First-principles data

compound & space group & system & functional & volume [Å³/atom] \\
\hline
Ca2TaHfO6 & P4/mmm & under an applied pressure of 2.5 GPa & DFT-LDA & 12.6 \\
Pt3Ni4Ge3Si & P3m1 & biaxial ε_∥ = +1.6%, (0001) plane & DFT (PBEsol) & 14.0 \\
WMoS4 & R3m & +3% uniaxial strain along [1-100] & PBE+D3(BJ) & 17.6 \\
MgMn4S6 & R-3 & - & DFT (PBEsol) & 15.2 \\